DFT results

SnV2CGe2 (space group P3m1) | rev-vdW-DF2 | formation energy 0.38 eV atom⁻¹
MnCd3 (space group P4/mmm) | PET-OMat-S (machine-learned potential) (remark: doubtful: it relaxed to a cell whose proportions differ from the given one's by over 8%) | formation energy 0.16 eV atom⁻¹